Calculated properties

Within r2SCAN+rVV10, the reaction Zn-O-H* + HfCl4 → Zn-O-HfCl3* + HCl (next cycle's ligand exchange; following O-H* + ZnMe2 → O-ZnMe* + CH4 and then O-ZnMe* + H2O → O-Zn(OH)* + CH4; the grafted Zn is bonded to one O and one OH of the surface) on α-cristobalite SiO2(101) with 4.9 single silanols per nm² (1.63 nm² cell) is found to have a d(H–Cl) at the TS (bond formed) of 1.54 Å, a d(Hf–O) at the TS (bond formed) of 1.92 Å, a transition-state interatomic distance of the O–H bond broken in the reaction of 1.23 Å, a transition-state interatomic distance of the Hf–Cl bond broken in the reaction of 3.62 Å and a lower bound on the imaginary mode frequency at the first-order saddle point of 193 cm^-1.